Task: estimate the r2SCAN shifted to the HSE06 gap result for CaHoCuSe2S in Cmcm.
Answer: index of refraction along a at a wavelength of 589 nm 2.84, index of refraction for b-polarized light (589 nm) 2.80 and index of refraction along c at a wavelength of 589 nm 2.79

Q: What does r²SCAN give for La4Zn3 in R-3m?
A: The Bader partial charge averaged over La sites is 0.98 e and the Bader partial charge averaged over Zn sites is -1.31 e.

Q: What does r2SCAN+U+rVV10 give for KAg2NiCl8 in P-1?
A: The Ag–Cl nearest-neighbor distance is 2.35 Å, the Ni–Cl nearest-neighbor distance is 2.37 Å and the K–Cl nearest-neighbor distance is 3.10 Å.

Q: What does r²SCAN give for AuZnIn in F-43m?
A: The formation enthalpy is -0.23 eV per atom.

Task: estimate the r2SCAN + spin-orbit coupling result for Ca2SeI2 in R-3m.
Answer: r2SCAN gap with SOC 2.95 eV

Task: estimate the r2SCAN+rVV10 result for La2SnSe5 in Pbam.
Answer: ε2^inter(3 eV) 7.9 and ε2^inter(5 eV) 11

Q: What does r2SCAN+rVV10 give for AgSn3Se4 in I4/mmm?
A: The average QTAIM atomic volume of Ag is 20.2 Å3, the average QTAIM atomic volume of Sn is 21.8 Å3 and the average QTAIM atomic volume of Se is 28.0 Å3.

Task: estimate the r2SCAN+rVV10 result for Na2PbTeSe in Cmcm.
Answer: me* along a 0.12 m₀, me*[001] 0.18 m₀ and electron m* (∥ b) 3.1 m₀

Q: What does r2SCAN+rVV10 give for C20H20Cl4CuN14 in P-1?
A: The Bader partial charge averaged over Cu sites is 1.04 e, the Bader partial charge averaged over C sites is 0.52 e, the Bader partial charge averaged over N sites is -0.90 e, the Bader partial charge averaged over H sites is 0.14 e and the Bader partial charge averaged over Cl sites is -0.41 e.

Task: estimate the r2SCAN+rVV10 result for K2Np3SnS8 in R3m.
Answer: Np–S nearest-neighbor distance 2.62 Å, Sn–S nearest-neighbor distance 2.62 Å and K–S nearest-neighbor distance 3.02 Å

Q: What does r²SCAN give for L12 MnPd3 in Pm-3m?
A: The lightness (L*) is 82, the a* value is -4, the color parameter b* is 0.00 and the chroma C* is 4.

Q: What does r²SCAN give for K2SbB3O8 in P21/c?
A: The B 2p electron count per atom (filled states) is 1.1, the normalized first moment of the occupied B 2p projected density of states about the VBM is -4.69 eV, the O 2p electron count per atom (filled states) is 5.0 and the normalized first moment of the occupied O 2p projected density of states about the VBM is -2.62 eV.